Ag$_{2}$GeTe$_{2}$S (Cmc2$_{1}$, #36) by GW (G₀W₀@r2SCAN) -> theoretical minimum direct band gap 0.825 eV
2H-CuAlO2 (P63/mmc) by hybrid DFT (HSE06) -> theoretical minimum direct band gap 3.940 eV